Computed values

At the PET-MAD-S 1.6 (machine-learned potential) level, B1 LiCl (uniaxially strained by -1% along [111]) shows a strain energy Es of 0.311 meV atom⁻¹ and a uniaxial tensile stress (negative in compression) of -0.604 GPa.